DFT results

With DFT-PBEsol, we obtain for tetragonal BeZnSn2As4 (I-42m) a lowest q = 0 optical phonon frequency ν_opt (minus sign if imaginary) of 67.62 cm⁻¹.

With DFT-PBEsol, we obtain for cubic Co2GaGe (Fm-3m) a lowest q = 0 optical phonon frequency ν_opt (minus sign if imaginary) of 189.3 cm⁻¹.

With DFT-PBEsol, we obtain for tetragonal Sc2ZnAl (P4/mmm) a lowest q = 0 optical phonon frequency ν_opt (minus sign if imaginary) of 154.3 cm⁻¹.

Calculations on Ta5Mo3 (P4/mmm) with EAM (force field) yield a lowest q = 0 optical phonon frequency ν_opt (minus sign if imaginary) of 58.78 cm⁻¹.

With DFT-PBEsol, we obtain for trigonal HfZrCTe (P-3m1) a lowest q = 0 optical phonon frequency ν_opt (minus sign if imaginary) of 80.27 cm⁻¹.

Calculations on tetragonal GaAl4N2P3 (I-4m2) with MACE-MPA-0+D3(BJ) (machine-learned potential) yield a lowest q = 0 optical phonon frequency ν_opt (minus sign if imaginary) of 92.48 cm⁻¹.

With DFT-PBEsol, we obtain for tetragonal Na2HgSnSe4 (I-4) a lowest q = 0 optical phonon frequency ν_opt (minus sign if imaginary) of 28.42 cm⁻¹.

Calculations on ZrTiAg (P4/nmm) with DFT-PBEsol yield a lowest q = 0 optical phonon frequency ν_opt (minus sign if imaginary) of 92.23 cm⁻¹.

Calculations on monoclinic La3IrPt2 (C2/m) with PET-MAD-S 1.6 (machine-learned potential) yield a lowest q = 0 optical phonon frequency ν_opt (minus sign if imaginary) of 48.06 cm⁻¹.

Calculations on tetragonal CaScPt2Al (I-4m2) with PET-MAD-S 1.6 (machine-learned potential) yield a lowest q = 0 optical phonon frequency ν_opt (minus sign if imaginary) of 89.13 cm⁻¹.

With DFT-PBEsol, we obtain for tetragonal Nb4GaGe (P4/mcc) a lowest q = 0 optical phonon frequency ν_opt (minus sign if imaginary) of 107.8 cm⁻¹.

With DFT-PBEsol, we obtain for tetragonal CaScSb (I4/mmm) a lowest q = 0 optical phonon frequency ν_opt (minus sign if imaginary) of 82.41 cm⁻¹.

With DFT-PBEsol, we obtain for tetragonal SrPt2Zn4 (P42/mnm) a lowest q = 0 optical phonon frequency ν_opt (minus sign if imaginary) of 50.85 cm⁻¹.

With DFT-PBEsol, we obtain for Sc5PdGa4 (P4/mmm) a lowest q = 0 optical phonon frequency ν_opt (minus sign if imaginary) of 67.10 cm⁻¹.

With DFT-PBEsol, we obtain for orthorhombic trimanganese silicide (Mn3Si) (Pmmn) (remark: doubtful) a lowest q = 0 optical phonon frequency ν_opt (minus sign if imaginary) of 102.5 cm⁻¹.

With DFT-PBEsol, we obtain for monoclinic AgTeSe4 (P2/c) a lowest q = 0 optical phonon frequency ν_opt (minus sign if imaginary) of 17.81 cm⁻¹.